According to r2SCAN+rVV10, monoclinic Se₄Ti₃ (space group C2/m, #12) has a volume of 19.8 Å3/atom.